Simulation summary

Si at the Σ11 (113)[1-10] symmetric tilt grain boundary in bcc Mo, substituting for Mo 1.5 Å from the boundary plane, one solute atom per 0.99 nm² / r²SCAN (remark: this method missed its lab check) / impurity segregation energy with respect to the substitutional position in bulk Mo (negative = attractive) -0.65 eV